Simulation summary

formula; system; functional; remark; Mo 3d5/2 core-level binding energy relative to EF (calibrated against one experimental peak) [eV]; ΔBE(Mo 3d5/2) vs. the substrate peak [eV]; initial-state contribution to the substrate-referenced molybdenum 3d5/2 binding-energy shift [eV]; ΔBE_final(Mo 3d5/2) vs. substrate peak [eV]
adsorbate-free Mo(110); "surface Mo atom (bonded to 10 Mo, and to C of the adsorbate; level with the adsorbate-free surface's top heavy atom) beside intact adsorbed imidazole, 0.89 nm⁻² coverage"; r²SCAN ΔSCF on r²SCAN+rVV10 geometries; its lab check passed, but had no case like this; 227.68; -0.22; -0.11; -0.11